Simulation summary

We ran r²SCAN+SOC on a neutral vacant Pt site (Va_Pt) (site 3 of 4) in strontium platinum zinc antimonide SrPt4ZnSb (P-1) (42 atoms/cell) and found that its density of states N(E) averaged over approximately E_F ± 0.4 eV is 0.356 states/eV per atom. When a substitutional P impurity at the Se site (P_Se) (site 2 of 3) in Ga8TeSe3S4 (P1) (1 in every 6 substituted) is calculated with DFT-LDA (remark: doubtful: it includes the strain energy of another functional's geometry), the substitution energy E_sub is 1.45 eV. When a neutral vacant Sn site (Va_Sn) in intermetallic ScZr3Sn2 (P-4m2) (24-atom supercell, referenced to the pure elements) is calculated with DFT (PBEsol), the ΔE_f is 3.98 eV. When W substituting for Mo in Ti6MoFe (I4/mmm) (1 in 4) is calculated with DFT (PBEsol), the substitution energy E_sub is 0.44 eV.